Crystal	System	Method	Shortest As(adsorbate)-La(surface) bond length [Å]	Largest-magnitude change in As-H bond length on adsorption (signed) [Å]
AsH₃ on unpassivated hexagonal La₂O₃(0001)	intact molecule, surface coverage 0.83 nm^-2	r²SCAN+rVV10	3.37	-0.004